First-principles data

- BaSr2CaO4 (P4/mmm, tetragonal): rigid-ion Morse (force field) (remark: doubtful: the cell and its end members may not have kept one structure) BaSr3O4–BaCa3O4 mixing energy (Pm-3m endmembers as reference) 19.36 meV/atom